DFT results

HSE run on Sc2NO (C2/c), (001) surface, 11.1 Å film finished: work function = 1.6 eV
mBEEF run on S3 Se3 Ta1 W2 (No. 8) finished: density of states within about 0.2 eV of the Fermi level = 0.323 states/eV per atom